Simulation summary

monoclinic Sn$_2$Cu$_2$Ni$_3$Co (Pm), +0.8% biaxial strain in the (010) plane by MACE-MPA-0 (machine-learned potential) → elastic strain energy 1.238 meV atom⁻¹, ⟨σ$_∥$⟩ (tension positive) 1.820 GPa
orthorhombic Ti$_3$ZrSr$_4$O$_{12}$ (Pmmm), +0.5% biaxial strain in the (010) plane by PET-MAD-S 1.6 (machine-learned potential) → elastic strain energy 0.727 meV atom⁻¹, ⟨σ$_∥$⟩ (tension positive) 1.776 GPa
trigonal ZnCdSeTe (P3m1), -1% biaxial strain in the (0001) plane by PBEsol → elastic strain energy 1.651 meV atom⁻¹, ⟨σ$_∥$⟩ (tension positive) -0.837 GPa
tetragonal ZrHfSi$_2$O$_8$ (I$\bar{4}$m2), -3% biaxial strain in the (001) plane by PET-OMAD-S (machine-learned potential) → elastic strain energy 25.06 meV atom⁻¹, ⟨σ$_∥$⟩ (tension positive) -12.98 GPa
orthorhombic Zn$_5$Mg$_3$O$_8$ (Imm2), -0.75% biaxial strain in the (010) plane by CHGNet 0.3.0+D3(BJ) (machine-learned potential) → elastic strain energy 0.718 meV atom⁻¹, ⟨σ$_∥$⟩ (tension positive) -1.196 GPa
hexagonal Pt$_3$Ti$_3$GeSi$_2$ (P$\bar{6}$2m), +1% biaxial strain in the (0001) plane by r2SCAN → elastic strain energy 2.559 meV atom⁻¹, ⟨σ$_∥$⟩ (tension positive) 2.816 GPa
rhombohedral Ge$_4$SnSiN$_8$ (R3m), +1% biaxial strain in the (0001) plane, other dimensions held by PET-OMat-S+D3(BJ) (machine-learned potential) → elastic strain energy 3.629 meV atom⁻¹, ⟨σ$_∥$⟩ (tension positive) 5.534 GPa
orthorhombic BiGaZr$_2$ (Amm2), +1.5% shear strain between [001] and [010] by PET-MAD-S 1.6 (machine-learned potential) → elastic strain energy 0.666 meV atom⁻¹, τ$_{shear}$ 0.573 GPa
TaSbO5 (P2/m), +1.6% biaxial strain in the (001) plane by MACE-MPA-0 (machine-learned potential) → elastic strain energy 8.589 meV atom⁻¹, ⟨σ$_∥$⟩ (tension positive) 5.885 GPa
hexagonal MoBaS$_3$ (P6$_3$/mmc), +0.8% biaxial strain in the (11-20) plane by SevenNet-l3i5 (machine-learned potential) → elastic strain energy 0.748 meV atom⁻¹, ⟨σ$_∥$⟩ (tension positive) 0.641 GPa
rhombohedral SnFe$_3$Si (R3m), +1% biaxial strain in the (0001) plane by PET-OMat-S (machine-learned potential) → elastic strain energy 2.478 meV atom⁻¹, ⟨σ$_∥$⟩ (tension positive) 2.669 GPa
kyanite (Al$_2$SiO$_5$) (P$\bar{1}$), -3% uniaxial strain along [001] by SevenNet-0+D3(BJ) (machine-learned potential) → elastic strain energy 7.350 meV atom⁻¹, uniaxial tensile stress (negative in compression) -8.366 GPa